Simulation summary

[r2SCAN meta-GGA] Tm5Pt3 in P63/mcm: CIELAB lightness L* = 80, colour parameter a* = 1, b* (CIELAB color) = 3, chroma (C*ab) = 3